{"formula": "Zr3PdNiCuAl3", "sg": "P-6", "xc": "r²SCAN+rVV10", "volume [Å³ per atom]": 16.5}
{"formula": "Pt2Cu2Ga", "sg": "R-3m", "xc": "PET-OMat-S (machine-learned potential)", "lowest optical phonon at the zone centre (negative if imaginary) [cm⁻¹]": 44.22}